Simulation summary

[r2SCAN+rVV10] rhombohedral Re3S2Br5 (space group R3): formation enthalpy = -0.54 eV atom⁻¹